Computed values

## Ta3N5 (amorphous), reaction Ta-N + HCl → Ta-Cl + H-N of one molecule with one Ta-N bond, at a typical 2.06 Å Ta–N bond (attacked Ta with CN = 5 to N, leaving N bound to 4 Ta, angles 100°, 112° and 134° to the bond), final state
r2SCAN+rVV10 results
remark: a learned potential made the glass; other bonds change too; the molecule splits at another bond first; the attacked bond doesn't fully break
Bader atomic charge Q of the attacked tantalum centre: 2.58 e
Bader charge on the leaving N atom: -1.52 e
Bader charge of the chlorine from the molecule: -0.70 e
QTAIM charge of the transferred H atom: 0.39 e